DFT results

β-W-type InNb3 by PBE (remark: doubtful: the average over energy may be far from the value at the Fermi level itself, and can even change the other way) -> density of states N(E) averaged over approximately E_F ± 0.4 eV 1.307 states/eV per atom
ZrHfGe2 [No. 47] by PBE -> density of states N(E) averaged over approximately E_F ± 0.4 eV 0.443 states/eV per atom
PtAg2Au2 [No. 10], 1/1 superlattice by LAK -> density of states N(E) averaged over approximately E_F ± 0.4 eV 0.322 states/eV per atom
EuIn2Ge2 [No. 99] by PBEsol -> density of states N(E) averaged over approximately E_F ± 0.4 eV 0.694 states/eV per atom, electron spin polarization in an energy window around E_F 69.60 %, maximum site-projected spin moment 6.576 μ_B
LiMg [No. 164], 2/2 superlattice by LDA (VWN) -> density of states N(E) averaged over approximately E_F ± 0.4 eV 0.466 states/eV per atom
Zr4CN3 [C2/m] by LDA (VWN) -> density of states N(E) averaged over approximately E_F ± 0.4 eV 0.297 states/eV per atom
MnFe3Ni3Co [No. 25], 2/2 superlattice by r2SCAN+rVV10 -> density of states N(E) averaged over approximately E_F ± 0.4 eV 0.813 states/eV per atom, electron spin polarization in an energy window around E_F -61.01 %, maximum site-projected spin moment 3.324 μ_B
Zr2Ta2C2PN [P4/mmm], 1 + 1 superlattice by optB88-vdW -> density of states N(E) averaged over approximately E_F ± 0.4 eV 0.350 states/eV per atom
Ta2CuAgS4 [No. 156], 2/2 superlattice by PBE -> density of states N(E) averaged over approximately E_F ± 0.4 eV 0.118 states/eV per atom
In2Al2P2BiSb [No. 7], 2/2 superlattice by PBEsol -> density of states N(E) averaged over approximately E_F ± 0.4 eV 0.206 states/eV per atom
LaThZn4 [No. 47], 1/1 superlattice by LDA -> density of states N(E) averaged over approximately E_F ± 0.4 eV 0.938 states/eV per atom
HfZr2MoC4 [No. 8] by SCAN -> density of states N(E) averaged over approximately E_F ± 0.4 eV 0.282 states/eV per atom
WHfO4 [No. 65] by PBEsol -> density of states N(E) averaged over approximately E_F ± 0.4 eV 0.638 states/eV per atom
LiCdB2 [No. 187], 3/3 superlattice by PBE -> density of states N(E) averaged over approximately E_F ± 0.4 eV 0.176 states/eV per atom
LiAu3 [No. 194] by PBEsol -> density of states N(E) averaged over approximately E_F ± 0.4 eV 0.220 states/eV per atom
NbSF2 [P4/mmm] by PBEsol (remark: doubtful) -> density of states N(E) averaged over approximately E_F ± 0.4 eV 0.468 states/eV per atom
Ta2Nb4C3N3 [No. 6], 1/1 superlattice by r2SCAN -> density of states N(E) averaged over approximately E_F ± 0.4 eV 0.513 states/eV per atom
TaNb5N6 [P-62m] by r2SCAN -> density of states N(E) averaged over approximately E_F ± 0.4 eV 0.174 states/eV per atom
face-centered cubic Tc by r2SCAN -> density of states N(E) averaged over approximately E_F ± 0.4 eV 1.020 states/eV per atom, unscreened plasma energy averaged over polarisation directions 10.60 eV, direction-averaged ρλ 3.546 10⁻¹⁶ Ω m²
MoWGe2Si2 [No. 12], 2/2 superlattice by PBEsol -> density of states N(E) averaged over approximately E_F ± 0.4 eV 0.176 states/eV per atom
NiTa2 [No. 225] by PBE -> density of states N(E) averaged over approximately E_F ± 0.4 eV 1.227 states/eV per atom
Ta2WCo [No. 225] by revTPSS -> density of states N(E) averaged over approximately E_F ± 0.4 eV 0.602 states/eV per atom, electron spin polarization in an energy window around E_F 36.26 %, maximum site-projected spin moment 1.167 μ_B
Li4BaNaSi2 [Pmm2], 1 + 1 superlattice by PBE (remark: doubtful) -> density of states N(E) averaged over approximately E_F ± 0.4 eV 0.425 states/eV per atom
Co2Ni2SiGe3 [No. 6], 1/1 superlattice by LDA -> density of states N(E) averaged over approximately E_F ± 0.4 eV 0.433 states/eV per atom